Calculated properties

Formula; Symmetry; System; Method; Remark; Specific surface energy [J m⁻²]
Mn3Co4Ga; I4/mmm; (100) surface, 4.0 Å film; HSE06; doubtful: it includes the strain energy of another functional's geometry; 1.3